Calculated properties

TiSnC2 (P-4m2, no. 115) | HSEsol | calculated VBM–CBM gap 1.41 eV
TiRhCoAl (P4mm, no. 99) | GGA-PBEsol | θD^el 443.0 K
wurtzite ZnS (P63mc), -3% uniaxial strain along [0001], other dimensions held | HSE06@PBE | calculated direct gap Eg,dir 3.639 eV [measured: unstrained ZnS (2H, P63mc): band gap 3.91 eV (2 K, gap at Gamma)]
rock-salt TiN | r²SCAN | resistivity ρ at 300 K 16.9 uOhm cm [measured: resistivity 22 μΩ cm (298 K)]